Simulation summary

We ran r²SCAN-D4//PBE0-D3(BJ) on the gas-phase reaction BH2(NiPr2) → BH2 + NiPr2 (remark: not checked against measurements) and found that its bond dissociation enthalpy at 298 K is 513.4 kJ/mol. When the gas-phase reaction GaCl3(py) → GaCl3 + pyridine (py: pyridine) is calculated with r²SCAN-D4//PBE0-D3(BJ) (remark: this method missed its lab check), the bond dissociation enthalpy at 298 K is 144.9 kJ/mol. We ran CCSD(T)//PBE0-D3(BJ) on the gas-phase reaction TaCl4(acac) → TaCl4 + acac (acac: acetylacetonato) (remark: not checked against measurements) and found that its bond dissociation enthalpy at 298 K is 417.1 kJ/mol. When the gas-phase reaction TiCl3(OMe) → TiCl2(OMe) + Cl is calculated with ωB97M-V//PBE0-D3(BJ), the bond dissociation enthalpy at 298 K is 368.6 kJ/mol, the reaction Gibbs free energy at 298 K and 1 bar is 321 kJ/mol, the reaction Gibbs free energy at 500 K and 1 bar is 289 kJ/mol and the reaction Gibbs free energy at 700 K and 1 bar is 257 kJ/mol.